First-principles data

B/P co-doped amorphous silica (3 B and 2 P per 14 Si, Si28B6P4O75 supercell), reaction Si-O + NH3 → Si-NH2 + H-O of one molecule with one Si-O bond, for one representative 1.61 Å Si–O bond, attacked Si coordinated by 4 O, leaving O by 2 Si, Si–O–Si angle 139° by r2SCAN+rVV10 (remark: this method missed its lab check on reaction energies; the glass is a bond-switching model; other bonds change too) => ΔG of reaction at 25 °C, 1 bar per gas 1.25 eV, ΔG of reaction at 400 °C, 1 bar per gas 1.88 eV, ΔG of reaction at 900 °C, 1 bar per gas 2.68 eV
amorphous Si2N2O, reaction Si-N + HBr → Si-Br + H-N of one molecule with one Si-N bond, at one 1.78 Å bond picked as typical, with the attacked Si bonded to 1 O and 3 N, and the leaving N to 3 Si at angles of 123° and 123° to the bond by r2SCAN+rVV10 (remark: this method missed its lab check on reaction energies; a learned potential made the glass; the molecule splits at another bond first; the attacked bond doesn't fully break) => ΔG of reaction at 25 °C, 1 bar per gas 2.53 eV, ΔG of reaction at 400 °C, 1 bar per gas 3.14 eV, ΔG of reaction at 900 °C, 1 bar per gas 3.94 eV
amorphous SiOCN network in which 11% of the atoms are hydrogen (simulation cell Si40O40N18C10H14), reaction Si-O + H2O → Si-OH + H-O of one molecule with one Si-O bond, attack on one representative Si center with 2 O, 1 N and 1 C neighbors, breaking its 1.66 Å bond to the O that bridges 2 Si at 120° by r2SCAN+rVV10 (remark: this method missed its lab check on reaction energies; the glass is a bond-switching model; the attacked bond doesn't fully break) => ΔG of reaction at 25 °C, 1 bar per gas 1.54 eV, ΔG of reaction at 400 °C, 1 bar per gas 2.16 eV, ΔG of reaction at 900 °C, 1 bar per gas 2.95 eV
organosilica glass (SiCOH) with equimolar CH3 and Si (model composition Si22C22O33H66), reaction Si-O + HF → Si-F + H-O of one molecule with one Si-O bond, single typical site: bond length 1.63 Å, Si under attack with 3 O and 1 C neighbors, departing O with 2 Si neighbors and a bond angle of 148° by r2SCAN+rVV10 (remark: this method missed its lab check on reaction energies; the glass is a bond-switching model) => ΔG of reaction at 25 °C, 1 bar per gas 0.15 eV, ΔG of reaction at 400 °C, 1 bar per gas 0.70 eV, ΔG of reaction at 900 °C, 1 bar per gas 1.41 eV
SiN:H (amorphous, H content 20 at.%, model Si44N62H26), reaction Si-N + HBr → Si-Br + H-N of one molecule with one Si-N bond, one typical bond, r = 1.74 Å, θ(Si–N–Si) = 116°/126° to it, nearest neighbors of attacked Si: 4 N, of leaving N: 3 Si by r2SCAN+rVV10 (remark: this method missed its lab check on reaction energies; the glass is a bond-switching model; the molecule splits at another bond first) => ΔG of reaction at 25 °C, 1 bar per gas 1.78 eV, ΔG of reaction at 400 °C, 1 bar per gas 2.38 eV, ΔG of reaction at 900 °C, 1 bar per gas 3.15 eV
silicon-rich amorphous SiN:H network in which H makes up 13% of the atoms (Si52N56H16 cell), reaction Si-N + H2 → Si-H + H-N of one molecule with one Si-N bond, at one 1.79 Å bond picked for a low product, with the attacked Si bonded to 3 N and 1 Si, and the leaving N to 3 Si at angles of 111° and 128° to the bond by r2SCAN+rVV10 (remark: this method missed its lab check on reaction energies; the glass is a bond-switching model) => ΔG of reaction at 25 °C, 1 bar per gas -0.12 eV, ΔG of reaction at 400 °C, 1 bar per gas 0.40 eV, ΔG of reaction at 900 °C, 1 bar per gas 1.09 eV
non-crystalline SiCN hydrogenated to 39 at.% H (cell formula Si36N22C28H54), reaction Si-C + H2S → Si-SH + H-C of one molecule with one Si-C bond, for one representative 1.84 Å Si–C bond, attacked Si coordinated by 2 N and 2 C, leaving C by 2 H and 2 Si, at 106°, 113° and 114° to the breaking bond by r2SCAN+rVV10 (remark: this method missed its lab check on reaction energies; the glass is a bond-switching model) => ΔG of reaction at 25 °C, 1 bar per gas 1.38 eV, ΔG of reaction at 400 °C, 1 bar per gas 2.02 eV, ΔG of reaction at 900 °C, 1 bar per gas 2.83 eV
amorphous InGaZnO4, reaction Ga-O + H2 → Ga-H + H-O of one molecule with one Ga-O bond, at one 1.84 Å bond picked for a low product, with the attacked Ga bonded to 4 O, and the leaving O to 2 Ga and 1 Zn at angles of 89° and 96° to the bond by r2SCAN+rVV10 (remark: this method missed its lab check on reaction energies; a learned potential made the glass; other bonds change too; the search is unsure in glasses with a metal; reducing the cations instead may be far more favourable) => ΔG of reaction at 25 °C, 1 bar per gas 0.39 eV, ΔG of reaction at 400 °C, 1 bar per gas 0.89 eV, ΔG of reaction at 900 °C, 1 bar per gas 1.57 eV
hydrogenated amorphous silicon carbide (SiC:H) with 42% H (modelled as Si40C44H60), reaction Si-C + H2 → Si-H + H-C of one molecule with one Si-C bond, at one 1.97 Å bond picked for a low transition state, with the attacked Si bonded to 3 C and 1 Si, and the leaving C to 2 H and 2 Si at angles of 103°, 110° and 130° to the bond by r2SCAN+rVV10 (remark: this method missed its lab check on reaction energies; the glass is a bond-switching model) => ΔG of reaction at 25 °C, 1 bar per gas 0.27 eV, ΔG of reaction at 400 °C, 1 bar per gas 0.77 eV, ΔG of reaction at 900 °C, 1 bar per gas 1.43 eV
amorphous-phase Y2O3, reaction Y-O + HF → Y-F + H-O of one molecule with one Y-O bond, for a single typical 2.21 Å bond, target Y 6-fold coordinated by O, leaving O 4-fold by Y at 94°, 106° and 132° to the bond by r2SCAN+rVV10 (remark: this method missed its lab check on reaction energies; a learned potential made the glass; other bonds change too; the search is unsure in glasses with a metal; the molecule falls apart with no barrier; the attacked bond doesn't fully break) => ΔG of reaction at 25 °C, 1 bar per gas -0.69 eV, ΔG of reaction at 400 °C, 1 bar per gas -0.13 eV, ΔG of reaction at 900 °C, 1 bar per gas 0.59 eV
amorphous Al3O3N, reaction Al-N + H2O → Al-OH + H-N of one molecule with one Al-N bond, at one 1.88 Å bond picked for a low product, with the attacked Al bonded to 4 O and 1 N, and the leaving N to 4 Al at angles of 89°, 109° and 110° to the bond by r2SCAN+rVV10 (remark: this method missed its lab check on reaction energies; a learned potential made the glass; other bonds change too; the search is unsure in glasses with a metal; the molecule splits at another bond first; the attacked bond doesn't fully break) => ΔG of reaction at 25 °C, 1 bar per gas -0.69 eV, ΔG of reaction at 400 °C, 1 bar per gas -0.03 eV, ΔG of reaction at 900 °C, 1 bar per gas 0.82 eV
methylated silica glass (SiCOH) with three Si atoms per methyl group (simulation cell Si30C10O55H30), reaction Si-O + HF → Si-F + H-O of one molecule with one Si-O bond, at one 1.63 Å bond selected for a low product energy, attacked Si coordinated by 3 O and 1 C, leaving O by 2 Si, Si–O–Si angle 151° by r2SCAN+rVV10 (remark: this method missed its lab check on reaction energies; the glass is a bond-switching model) => ΔG of reaction at 25 °C, 1 bar per gas -0.47 eV, ΔG of reaction at 400 °C, 1 bar per gas 0.09 eV, ΔG of reaction at 900 °C, 1 bar per gas 0.79 eV
amorphous-phase MgAl2O4, reaction Mg-O + H2O → Mg-OH + H-O of one molecule with one Mg-O bond, single 2.27 Å bond chosen for low ETS, 5 O around the attacked Mg, 2 Al and 2 Mg around the leaving O, whose other bonds make 86°, 89° and 127° with this one by r2SCAN+rVV10 (remark: this method missed its lab check on reaction energies; a learned potential made the glass; other bonds change too; the search is unsure in glasses with a metal) => ΔG of reaction at 25 °C, 1 bar per gas 0.08 eV, ΔG of reaction at 400 °C, 1 bar per gas 0.74 eV, ΔG of reaction at 900 °C, 1 bar per gas 1.59 eV
amorphous SiOₓ with x = 1.75 (modelled as Si40O70), reaction Si-O + H2O → Si-OH + H-O of one molecule with one Si-O bond, at one 1.62 Å bond picked as typical, with the attacked Si bonded to 4 O, and the leaving O to 2 Si at an angle of 127° to the bond by r2SCAN+rVV10 (remark: this method missed its lab check on reaction energies; the glass is a bond-switching model) => ΔG of reaction at 25 °C, 1 bar per gas 1.08 eV, ΔG of reaction at 400 °C, 1 bar per gas 1.69 eV, ΔG of reaction at 900 °C, 1 bar per gas 2.45 eV
amorphous Hf2Si2O5N2, reaction Si-N + HF → Si-F + H-N of one molecule with one Si-N bond, at one 1.7 Å bond picked as typical, with the attacked Si bonded to 2 O and 2 N, and the leaving N to 3 Si at angles of 122° and 123° to the bond by r2SCAN+rVV10 (remark: this method missed its lab check on reaction energies; a learned potential made the glass; the search is unsure in glasses with a metal; the attacked bond doesn't fully break) => ΔG of reaction at 25 °C, 1 bar per gas 0.24 eV, ΔG of reaction at 400 °C, 1 bar per gas 0.83 eV, ΔG of reaction at 900 °C, 1 bar per gas 1.59 eV
phosphorus-doped oxide (PSG) with 1 P per 8 Si (Si32P4O74 cell), reaction Si-O + HCl → Si-Cl + H-O of one molecule with one Si-O bond, for one representative 1.61 Å Si–O bond, attacked Si coordinated by 4 O, leaving O by 2 Si, Si–O–Si angle 158° by r2SCAN+rVV10 (remark: this method missed its lab check on reaction energies; the glass is a bond-switching model) => ΔG of reaction at 25 °C, 1 bar per gas 1.04 eV, ΔG of reaction at 400 °C, 1 bar per gas 1.59 eV, ΔG of reaction at 900 °C, 1 bar per gas 2.30 eV